zinc selenide ZnSe, Si at the Zn position (SiZn), charge state +2, free-carrier scattering neglected / r2SCAN + T-matrix and Boltzmann transport (remark: this method missed its lab check on dopants that give free carriers; the defect's scattering is probably a little low) / κL at 300 K with 1 × 10¹⁷ defects/cm³ 18.2 W/m·K / phononic thermal conductivity at 300 K with 1 × 10¹⁸ defects per cubic centimeter 18.1 W/m·K / kL (300 K, defect conc. 1e19 cm⁻³) 17.4 W/m·K / κ_latt(300 K) at a defect concentration of 1×10²⁰ cm⁻³ 13.6 W/m·K / phononic thermal conductivity at 300 K with 1 × 10²¹ defects per cubic centimetre 7.36 W/m·K
monoclinic ZrO2, C at the O position (CO), O site with CN = 3, q = -2, defect conc. 1E20/cm3, excl. free-carrier scattering, direction-averaged / HSE06 (partly with r2SCAN force constants) + T-matrix and Boltzmann transport (remark: the same calculation in r2SCAN missed its lab check on dopants that give free carriers; the defect's scattering is probably a little low; the host's anharmonic force constants fit less well than usual) / κph at 300 K for a 20 nm phonon-boundary scattering length 4.66 W/m·K / κph at 300 K for a 100 nm phonon-boundary scattering length 6.56 W/m·K / κph at 300 K for a 1000 nm phonon-boundary scattering length 8.45 W/m·K
cubic diamond (C), substitutional W atom (WC), charge state -1, 1 unpaired electron, free-carrier scattering neglected, defect concentration 1 × 10²⁰ cm⁻³ / r2SCAN + T-matrix and Boltzmann transport (remark: this method missed its lab check on dopants that give free carriers; leaves out scattering by the defect's spin or reorientation; rough, as its electronic state depends on the k-points; the force constants are rough) / κph at 300 K for a 20 nm phonon-boundary scattering length 59.8 W/m·K / κph at 300 K for a 100 nm phonon-boundary scattering length 152 W/m·K / κph at 300 K for a 1000 nm phonon-boundary scattering length 262 W/m·K
4H-SiC, La at the C position (LaC), 4H structure, off-center La_C(h) with charge +3 at 1 × 10²⁰ cm⁻³, phonon scattering by carriers excluded, direction-averaged / PBEsol (partly with r2SCAN force constants) + T-matrix and Boltzmann transport (remark: the same calculation in r2SCAN missed its lab check on dopants that give free carriers; the defect's scattering is probably a little low; from a small supercell, whose images affect the defect strongly) / κph at 300 K for a 20 nm phonon-boundary scattering length 19.9 W/m·K / κph at 300 K for a 100 nm phonon-boundary scattering length 34.9 W/m·K / κph at 300 K for a 1000 nm phonon-boundary scattering length 48.1 W/m·K